Calculations on Al3InGa2As6 (space group P1) with PBEsol+D3(BJ) (remark: doubtful: it includes the strain energy of another functional's geometry) yield an alloy formation enthalpy from the Cc parent compounds In2GaAs3 and Al2GaAs3 of 3.045 meV/atom.
Calculations on AlInGaAs3 (space group P1) with HSE06+D3(BJ) (remark: doubtful: it includes the strain energy of another functional's geometry) yield an alloy formation enthalpy from the Cc parent compounds In2GaAs3 and Al2GaAs3 of 1.126 meV/atom.